Calculated properties

| crystal | symmetry | functional | energy of mixing from CuGa5O8 and CuAl5O8 in the F-43m structure [meV/atom] |
|---|---|---|---|
| CuAl4GaO8 | R3m | RPA@r²SCAN | 13.22 |